DFT results

Task: estimate the DFT (PBEsol) result for GaAlP2 in R3m.
Answer: harmonic average of the effective mass of holes over crystal directions 0.290 mₑ

Task: estimate the LAK result for As4Ga5P in I-4m2.
Answer: E_f -0.50 eV atom⁻¹

Q: What does GW (G0W0@PBE) give for AlAs2Ga2P in P3m1 (-0.5% biaxial strain in the (0001) plane)?
A: The calculated band gap is 1.56 eV.

Q: What does PET-OMat-S (machine-learned potential) give for Al4Ga3BN8 in Pm (remark: without LO-TO splitting)?
A: The maximum zone-center phonon frequency (no LO-TO splitting) is 932 cm⁻¹.